Computed values

When PdPt2Ag4 in R-3m is calculated with DFT (r2SCAN), the average Bader volume of Pd is 16.0 Å^3, the average Bader volume of Pt is 18.4 Å^3 and the average Bader volume of Ag is 15.8 Å^3.
When Al2Cu3Sc in P63/mmc is calculated with DFT (r2SCAN), the average Bader volume of Sc is 11.0 Å^3, the average Bader volume of Cu is 18.8 Å^3 and the average Bader volume of Al is 9.7 Å^3.
When Ag2O7P2Pd in C2/c is calculated with DFT (r2SCAN), the average Bader volume of Ag is 18.2 Å^3, the average Bader volume of Pd is 20.5 Å^3, the average Bader volume of P is 2.9 Å^3 and the average Bader volume of O is 14.8 Å^3.
When CuIn2Se3S in P1 is calculated with r2SCAN+rVV10, the average Bader volume of Cu is 14.4 Å^3, the average Bader volume of In is 20.1 Å^3, the average Bader volume of Se is 30.8 Å^3 and the average Bader volume of S is 27.9 Å^3.
When C26H18Cl6N2O2 in P-1 is calculated with r2SCAN+rVV10, the average Bader volume of C is 10.2 Å^3, the average Bader volume of H is 6.4 Å^3, the average Bader volume of O is 13.3 Å^3, the average Bader volume of N is 16.0 Å^3 and the average Bader volume of Cl is 30.2 Å^3.
We ran DFT (r2SCAN) on Ni5Rh2Cu in I4/mmm and found that its average Bader volume of Ni is 10.8 Å^3, its average Bader volume of Rh is 14.0 Å^3 and its average Bader volume of Cu is 10.9 Å^3.
We ran DFT (r2SCAN) on Ni2P2Sr in P4/nmm and found that its average Bader volume of Sr is 16.0 Å^3, its average Bader volume of Ni is 12.6 Å^3 and its average Bader volume of P is 18.1 Å^3.
We ran DFT (r2SCAN) on InMg5Y4 in C2/m and found that its average Bader volume of Y is 22.1 Å^3, its average Bader volume of Mg is 25.9 Å^3 and its average Bader volume of In is 45.0 Å^3.
We ran DFT (r2SCAN) on PtRu3 in P-6m2 and found that its average Bader volume of Ru is 13.4 Å^3 and its average Bader volume of Pt is 15.6 Å^3.
We ran DFT (r2SCAN) on Au4Ba2BiSn3 in P-4m2 and found that its average Bader volume of Ba is 27.5 Å^3, its average Bader volume of Au is 28.2 Å^3, its average Bader volume of Sn is 24.7 Å^3 and its average Bader volume of Bi is 28.7 Å^3.
When CdH2Cl2 in C2/m is calculated with r2SCAN+rVV10, the average Bader volume of Cd is 15.7 Å^3, the average Bader volume of H is 9.8 Å^3 and the average Bader volume of Cl is 30.1 Å^3.
We ran DFT (r2SCAN) on CuLiNa2O2 in P42/mnm and found that its average Bader volume of Na is 8.6 Å^3, its average Bader volume of Li is 3.8 Å^3, its average Bader volume of Cu is 22.2 Å^3 and its average Bader volume of O is 18.9 Å^3.
We ran r2SCAN+U on KNp3O12Rb4 in I4/mmm and found that its average Bader volume of Rb is 23.8 Å^3, its average Bader volume of K is 17.0 Å^3, its average Bader volume of Np is 13.9 Å^3 and its average Bader volume of O is 15.3 Å^3.
When KH2Cl3 in C2/c is calculated with DFT (r2SCAN), the average Bader volume of K is 22.5 Å^3, the average Bader volume of H is 3.0 Å^3 and the average Bader volume of Cl is 35.1 Å^3.
We ran DFT (r2SCAN) on AlAsCa in Cmcm and found that its average Bader volume of Ca is 14.5 Å^3, its average Bader volume of Al is 18.6 Å^3 and its average Bader volume of As is 39.4 Å^3.
We ran DFT (r2SCAN) on AlMo2Sc in P4mm and found that its average Bader volume of Sc is 11.4 Å^3, its average Bader volume of Mo is 19.8 Å^3 and its average Bader volume of Al is 16.9 Å^3.
When CdMgSe2 in Cm is calculated with r2SCAN+rVV10, the average Bader volume of Mg is 6.8 Å^3, the average Bader volume of Cd is 22.0 Å^3 and the average Bader volume of Se is 39.9 Å^3.
When TaAu5 in P4/mmm is calculated with DFT (r2SCAN), the average Bader volume of Ta is 14.0 Å^3 and the average Bader volume of Au is 18.2 Å^3.
When Cd2PSb3Sn2 in C2 is calculated with r2SCAN+rVV10, the average Bader volume of Cd is 25.1 Å^3, the average Bader volume of Sn is 28.5 Å^3, the average Bader volume of Sb is 39.2 Å^3 and the average Bader volume of P is 29.7 Å^3.
When Sr6Mg2In in Fmmm is calculated with DFT (r2SCAN), the average Bader volume of Sr is 32.0 Å^3, the average Bader volume of Mg is 62.2 Å^3 and the average Bader volume of In is 64.8 Å^3.
We ran r2SCAN+rVV10 on As3Bi2Sb in Pmmn and found that its average Bader volume of Bi is 26.3 Å^3, its average Bader volume of Sb is 25.0 Å^3 and its average Bader volume of As is 26.1 Å^3.
When C9H7NS2 in P21/c is calculated with r2SCAN+rVV10, the average Bader volume of C is 10.8 Å^3, the average Bader volume of H is 6.0 Å^3, the average Bader volume of N is 13.6 Å^3 and the average Bader volume of S is 28.1 Å^3.
When Gd2HfN3 in P-3m1 is calculated with DFT (r2SCAN), the average Bader volume of Gd is 14.9 Å^3, the average Bader volume of Hf is 11.4 Å^3 and the average Bader volume of N is 14.0 Å^3.
We ran DFT (r2SCAN) on Ce2Os3U in R-3m and found that its average Bader volume of Ce is 18.6 Å^3, its average Bader volume of U is 18.7 Å^3 and its average Bader volume of Os is 20.8 Å^3.
When CsGeRbSSe2 in C2/m is calculated with r2SCAN+rVV10, the average Bader volume of Cs is 39.8 Å^3, the average Bader volume of Rb is 29.2 Å^3, the average Bader volume of Ge is 14.9 Å^3, the average Bader volume of Se is 43.4 Å^3 and the average Bader volume of S is 33.9 Å^3.
We ran r2SCAN+rVV10 on Br3InTl2 in R-3c and found that its average Bader volume of Tl is 32.2 Å^3, its average Bader volume of In is 31.1 Å^3 and its average Bader volume of Br is 38.8 Å^3.
We ran r2SCAN+rVV10 on Ce2Na2S6U in C2/m and found that its average Bader volume of Na is 9.5 Å^3, its average Bader volume of Ce is 20.4 Å^3, its average Bader volume of U is 19.8 Å^3 and its average Bader volume of S is 34.3 Å^3.
We ran DFT (r2SCAN) on Au3Zr5 in P4/mmm and found that its average Bader volume of Zr is 17.3 Å^3 and its average Bader volume of Au is 25.7 Å^3.
When As2O7Pd2 in C2/c is calculated with DFT (r2SCAN), the average Bader volume of Pd is 17.4 Å^3, the average Bader volume of As is 7.6 Å^3 and the average Bader volume of O is 14.1 Å^3.
When Fe3Co3Ge2 in Pmmm is calculated with DFT (r2SCAN), the average Bader volume of Fe is 10.7 Å^3, the average Bader volume of Co is 11.4 Å^3 and the average Bader volume of Ge is 13.3 Å^3.
We ran DFT (r2SCAN) on BiCoS2 in R-3m and found that its average Bader volume of Bi is 29.3 Å^3, its average Bader volume of Co is 9.2 Å^3 and its average Bader volume of S is 20.4 Å^3.
We ran DFT (r2SCAN) on K3GdV2O8 in P21/m and found that its average Bader volume of K is 18.9 Å^3, its average Bader volume of Gd is 14.6 Å^3, its average Bader volume of V is 7.3 Å^3 and its average Bader volume of O is 16.4 Å^3.